{"compound": "(11-20) ZnCdS2 surface", "space_group": "R3m", "system": "film thickness 6.0 Å", "method": "PBE0@PBE", "ionization potential (IP) [eV]": 7.09}
{"compound": "InAlO3", "space_group": "R3c", "system": "(11-20) surface, 10.3 Å film", "method": "PBE", "ionization potential (IP) [eV]": 6.58}
{"compound": "(100) In2PBr surface", "space_group": "Pmn21", "system": "film thickness 4.1 Å", "method": "PBEsol+D3(BJ)", "ionization potential (IP) [eV]": 5.19}
{"compound": "(111) diamond cubic Si surface", "system": "hydrogen-terminated film, 12.6 Å thick", "method": "r2SCAN", "ionization potential (IP) [eV]": 4.91}